At the HSE06 hybrid DFT level, Fe incorporated on the vanadium sublattice (Fe(V)) in scheelite-type YVO4 (substitution level 1/4) shows a theoretical max. energy gap near E_F of 2.000 eV, a theoretical HOMO-LUMO gap of 2.000 eV, a total magnetic moment per cell of 3 μB and a maximum site-projected spin moment of 2.566 μB. Measurements on undoped YVO4 (I41/amd) find a band gap of 3.8 eV.

At the rVV10 level, Ag incorporated on the Nb sublattice (Ag(Nb)) (site 2 of 2) in triclinic NbS3 (substitution level 1/8) shows a DOS near E_F (about ±0.4 eV) of 0.284 states/eV per atom.

At the r2SCAN meta-GGA level, the (110) surface plane of NiAu2 (I4/mmm) (6.0-Å-thick slab) shows an electron work function of 5.3 eV.

According to HSE06 hybrid DFT, the (100) surface of Fe2Co5Ge (Pbam) (12.2 Å film) has a magnetic moment per atom of 1.9 μ_B/atom.